Computed values

[r²SCAN+rVV10] amorphous Hf50Al39Si11 oxide (remark: a learned potential made the glass): harmonic heat capacity at 500 K = 0.456 J/(g K), harmonic heat capacity at 600 K = 0.476 J/(g K)
[r²SCAN] a-Co0.71Hf0.2Zr0.09 (remark: a learned potential made the glass): harmonic heat capacity at 500 K = 0.284 J/(g K), harmonic heat capacity at 600 K = 0.286 J/(g K)
[r²SCAN+rVV10] non-crystalline Si0.41B0.23Ca0.19Al0.17O1.61 (remark: a learned potential made the glass): harmonic heat capacity at 500 K = 0.992 J/(g K), harmonic heat capacity at 600 K = 1.05 J/(g K)
[r²SCAN+rVV10] non-crystalline Si0.61Sr0.39O1.61 (remark: a learned potential made the glass): harmonic heat capacity at 500 K = 0.701 J/(g K), harmonic heat capacity at 600 K = 0.737 J/(g K)
[r²SCAN+rVV10] non-crystalline Si-C (41 at.% C, balance Si, mass density 2.474 g cm⁻³) (remark: a learned potential made the glass): harmonic heat capacity at 100 K = 0.202 J/(g K), harmonic heat capacity at 150 K = 0.379 J/(g K), harmonic heat capacity at 200 K = 0.534 J/(g K), harmonic heat capacity at 250 K = 0.660 J/(g K), harmonic heat capacity at 300 K = 0.758 J/(g K), harmonic heat capacity at 400 K = 0.892 J/(g K)
[r²SCAN] amorphous Fe57B23Ta20 (remark: a learned potential made the glass): harmonic heat capacity at 100 K = 0.165 J/(g K), harmonic heat capacity at 150 K = 0.224 J/(g K), harmonic heat capacity at 200 K = 0.261 J/(g K), harmonic heat capacity at 250 K = 0.284 J/(g K), harmonic heat capacity at 300 K = 0.300 J/(g K), harmonic heat capacity at 400 K = 0.319 J/(g K)
[r²SCAN+rVV10] non-crystalline Ta0.5Ti0.22Ge0.2Nb0.08O2.29 (remark: a learned potential made the glass): harmonic heat capacity at 500 K = 0.448 J/(g K), harmonic heat capacity at 600 K = 0.465 J/(g K)
[r²SCAN+rVV10] non-crystalline Ti0.65Hf0.35O2 (remark: a learned potential made the glass): harmonic heat capacity at 100 K = 0.164 J/(g K), harmonic heat capacity at 150 K = 0.260 J/(g K), harmonic heat capacity at 200 K = 0.337 J/(g K), harmonic heat capacity at 250 K = 0.395 J/(g K), harmonic heat capacity at 300 K = 0.438 J/(g K), harmonic heat capacity at 400 K = 0.493 J/(g K)